GGA-PBEsol gives Fr2KScBr2Cl4 (space group I4/mmm) an E$_{f}$ of -2.06 eV/atom.

DFT-LDA gives CdAu$_{2}$Al intermetallic (space group P4/mmm) an E$_{f}$ of -0.30 eV/atom.

GGA-PBEsol predicts that AlTaW$_{4}$ intermetallic (space group Cmmm) has an E$_{f}$ of 0.02 eV/atom.

GAM gives the tantalum gallium carbide Ta$_{2}$GaC (space group R$\bar{3}$m) an E$_{f}$ of -0.24 eV/atom.

TM predicts that the lithium niobium oxide LiNb$_{3}$O$_{8}$ (space group C2/c) (remark: doubtful: it includes the strain energy of another functional's geometry) has an E$_{f}$ of -2.70 eV/atom.

PET-OMat-S (machine-learned potential) predicts that HgSnSbBi (space group R3m) has an E$_{f}$ of 0.13 eV/atom.

DFT-LDA predicts that Sn$_{2}$GeSi (space group Pmm2) (remark: doubtful: it includes the strain energy of another functional's geometry) has an E$_{f}$ of 0.11 eV/atom.

TM gives GaAl$_{2}$Ag$_{3}$Au$_{3}$Y$_{3}$ (space group Imm2) (remark: doubtful: it includes the strain energy of another functional's geometry) an E$_{f}$ of -0.48 eV/atom.

r²SCAN gives YPt$_{2}$Zn$_{3}$ intermetallic (space group Imm2) an E$_{f}$ of -0.76 eV/atom.

AM05 gives Y$_{2}$Rh$_{2}$Cu intermetallic (space group Immm) (remark: doubtful: it includes the strain energy of another functional's geometry) an E$_{f}$ of -0.59 eV/atom.

GGA-PBEsol predicts that Ga$_{2}$Hf$_{4}$CN (space group P$\bar{3}$m1) has an E$_{f}$ of -1.02 eV/atom.

r2SCAN+rVV10 gives Pb$_{2}$TeBr$_{2}$ (space group R$\bar{3}$m) an E$_{f}$ of -0.92 eV/atom.

HSE gives the lanthanum platinum palladium phosphide La$_{2}$PtPdP$_{2}$ (space group P$\bar{6}$m2) (remark: doubtful: it includes the strain energy of another functional's geometry) an E$_{f}$ of -1.56 eV/atom.

optB88-vdW predicts that Ag$_{2}$TeI$_{6}$ (space group P$\bar{3}$1m) has an E$_{f}$ of -0.58 eV/atom.

PET-OMat-S (machine-learned potential) predicts that MgMoRu2 (space group P4/mmm) has an E$_{f}$ of -0.04 eV/atom.

SCAN+rVV10 predicts that the lead mercury sulfide PbHgS$_{2}$ (space group Amm2) has an E$_{f}$ of -0.25 eV/atom.